Computed values

In2SeS (R3m), electron transport by r²SCAN + spin-orbit coupling (remark: The undoped crystal's own electrons and holes change the coefficient by 10 μV/K or more up to 10¹⁸ per cm³ at 300 K, up to 10¹⁹ at 600 K and up to 10²⁰ at 900 K, and the second set's often at heavier doping and lower temperature too. Those values hang on the gap, and on giving electrons and holes the same relaxation time. r2SCAN usually makes a gap too narrow. HSE06 gives these bands a gap of 0.49 eV) → Seebeck coefficient at 600 K (doping 1e+18 per cm³) -79 μV/K, Seebeck coefficient at 600 K (doping 1e+19 per cm³) -269 μV/K, Seebeck coefficient at 600 K (doping 1e+20 per cm³) -208 μV/K, Seebeck coefficient at 600 K (doping 1e+21 per cm³) -92 μV/K
chalcopyrite ZnSiN2, holes in the valence band by r²SCAN + spin-orbit coupling → Seebeck coefficient at 600 K (doping 1e+18 per cm³) 771 μV/K, Seebeck coefficient at 600 K (doping 1e+19 per cm³) 573 μV/K, Seebeck coefficient at 600 K (doping 1e+20 per cm³) 377 μV/K, Seebeck coefficient at 600 K (doping 1e+21 per cm³) 199 μV/K
Ag3HfF7 (Cm), electron transport by r²SCAN + spin-orbit coupling → Seebeck coefficient at 600 K (doping 1e+18 per cm³) -531 μV/K, Seebeck coefficient at 600 K (doping 1e+19 per cm³) -335 μV/K, Seebeck coefficient at 600 K (doping 1e+20 per cm³) -153 μV/K, Seebeck coefficient at 600 K (doping 1e+21 per cm³) -42 μV/K
Sr6CaHf(BO3)6 (R-3), electron transport by r²SCAN + spin-orbit coupling → Seebeck coefficient at 600 K (doping 1e+18 per cm³) -650 μV/K, Seebeck coefficient at 600 K (doping 1e+19 per cm³) -452 μV/K, Seebeck coefficient at 600 K (doping 1e+20 per cm³) -261 μV/K, Seebeck coefficient at 600 K (doping 1e+21 per cm³) -100 μV/K
Na2LiAlP2 (Cmce), electrons by r²SCAN + spin-orbit coupling → Seebeck coefficient at 600 K (doping 1e+18 per cm³) -637 μV/K, Seebeck coefficient at 600 K (doping 1e+19 per cm³) -439 μV/K, Seebeck coefficient at 600 K (doping 1e+20 per cm³) -245 μV/K, Seebeck coefficient at 600 K (doping 1e+21 per cm³) -82 μV/K
Al2TiO5 (Cmc2_1), electron transport by r²SCAN + spin-orbit coupling → Seebeck coefficient at 600 K (doping 1e+18 per cm³) -799 μV/K, Seebeck coefficient at 600 K (doping 1e+19 per cm³) -600 μV/K, Seebeck coefficient at 600 K (doping 1e+20 per cm³) -402 μV/K, Seebeck coefficient at 600 K (doping 1e+21 per cm³) -204 μV/K
BaCaMgAs2 (Cmc2_1), electron transport by r²SCAN + spin-orbit coupling (remark: The undoped crystal's own electrons and holes change the coefficient by 10 μV/K or more up to 10¹⁸ per cm³ at 900 K, and the second set's often at heavier doping and lower temperature too. Those values hang on the gap, and on giving electrons and holes the same relaxation time. r2SCAN usually makes a gap too narrow. HSE06 gives these bands a gap of 1.19 eV) → Seebeck coefficient at 600 K (doping 1e+18 per cm³) -492 μV/K, Seebeck coefficient at 600 K (doping 1e+19 per cm³) -297 μV/K, Seebeck coefficient at 600 K (doping 1e+20 per cm³) -131 μV/K, Seebeck coefficient at 600 K (doping 1e+21 per cm³) -61 μV/K
cubic PbZrO3 (Pm-3m), holes in the valence band by r²SCAN + spin-orbit coupling → Seebeck coefficient at 600 K (doping 1e+18 per cm³) 824 μV/K, Seebeck coefficient at 600 K (doping 1e+19 per cm³) 625 μV/K, Seebeck coefficient at 600 K (doping 1e+20 per cm³) 427 μV/K, Seebeck coefficient at 600 K (doping 1e+21 per cm³) 230 μV/K
RbInTe2 (I4/mcm), holes by HSE06 + spin-orbit coupling → Seebeck coefficient at 600 K (doping 1e+18 per cm³) 626 μV/K, Seebeck coefficient at 600 K (doping 1e+19 per cm³) 430 μV/K, Seebeck coefficient at 600 K (doping 1e+20 per cm³) 245 μV/K, Seebeck coefficient at 600 K (doping 1e+21 per cm³) 90 μV/K
PrRh3C (Pm-3m), electron transport by HSE06 → Seebeck coefficient at 600 K (doping 1e+18 per cm³) -8 μV/K, Seebeck coefficient at 600 K (doping 1e+19 per cm³) -8 μV/K, Seebeck coefficient at 600 K (doping 1e+20 per cm³) -8 μV/K, Seebeck coefficient at 600 K (doping 1e+21 per cm³) -10 μV/K
PrCuSn (P6_3/mmc), holes in the valence band by r²SCAN + spin-orbit coupling (remark: The undoped crystal's own electrons and holes change the coefficient by 10 μV/K or more up to 10²¹ per cm³ at 300 K, up to 10²¹ at 600 K and up to 10²¹ at 900 K, and the second set's often at heavier doping and lower temperature too. Those values, of which some even have their sign reversed, hang on the overlap, and on giving electrons and holes the same relaxation time. r2SCAN can close a real gap. In the DFT code and without spin-orbit coupling, HSE06 gives these bands no gap) → Seebeck coefficient at 600 K (doping 1e+18 per cm³) -14 μV/K, Seebeck coefficient at 600 K (doping 1e+19 per cm³) -14 μV/K, Seebeck coefficient at 600 K (doping 1e+20 per cm³) -14 μV/K, Seebeck coefficient at 600 K (doping 1e+21 per cm³) -9 μV/K
MoSi2-type OsAl2, electron transport by r²SCAN + spin-orbit coupling (remark: The undoped crystal's own electrons and holes change the coefficient by 10 μV/K or more up to 10¹⁹ per cm³ at 600 K and up to 10²⁰ at 900 K, and the second set's often at heavier doping and lower temperature too. Those values, of which some even have their sign reversed, hang on the gap, and on giving electrons and holes the same relaxation time. HSE06 gives these bands a gap of 1.05 eV) → Seebeck coefficient at 600 K (doping 1e+18 per cm³) -183 μV/K, Seebeck coefficient at 600 K (doping 1e+19 per cm³) -471 μV/K, Seebeck coefficient at 600 K (doping 1e+20 per cm³) -292 μV/K, Seebeck coefficient at 600 K (doping 1e+21 per cm³) -138 μV/K
NbSe2Br2 (C2/m), electron transport by HSE06 + spin-orbit coupling → Seebeck coefficient at 600 K (doping 1e+18 per cm³) -736 μV/K, Seebeck coefficient at 600 K (doping 1e+19 per cm³) -537 μV/K, Seebeck coefficient at 600 K (doping 1e+20 per cm³) -338 μV/K, Seebeck coefficient at 600 K (doping 1e+21 per cm³) -138 μV/K
BaGaAlSe4 (P4/nbm), holes in the valence band by r²SCAN + spin-orbit coupling → Seebeck coefficient at 600 K (doping 1e+18 per cm³) 655 μV/K, Seebeck coefficient at 600 K (doping 1e+19 per cm³) 457 μV/K, Seebeck coefficient at 600 K (doping 1e+20 per cm³) 268 μV/K, Seebeck coefficient at 600 K (doping 1e+21 per cm³) 99 μV/K
Li3RhH4 (Cmcm), holes in the valence band by HSE06 + spin-orbit coupling → Seebeck coefficient at 600 K (doping 1e+18 per cm³) 732 μV/K, Seebeck coefficient at 600 K (doping 1e+19 per cm³) 534 μV/K, Seebeck coefficient at 600 K (doping 1e+20 per cm³) 335 μV/K, Seebeck coefficient at 600 K (doping 1e+21 per cm³) 132 μV/K
Ba2Ge (Pnma), holes in the valence band by HSE06 + spin-orbit coupling → Seebeck coefficient at 600 K (doping 1e+18 per cm³) 154 μV/K, Seebeck coefficient at 600 K (doping 1e+19 per cm³) 315 μV/K, Seebeck coefficient at 600 K (doping 1e+20 per cm³) 159 μV/K, Seebeck coefficient at 600 K (doping 1e+21 per cm³) 92 μV/K